Calculated properties

## In2GaAlP3Sb (Cm)
DFT-PBEsol results
atomic volume: 24.7 A^3/atom

## V2Co3 (I4/mmm)
MS-B86bl results
atomic volume: 11.5 A^3/atom

## CaAg3Al2 (Cmmm)
DFT (LDA) results
atomic volume: 18.4 A^3/atom

## InSnTe3 (P-31m)
DFT (LDA) results
atomic volume: 32.8 A^3/atom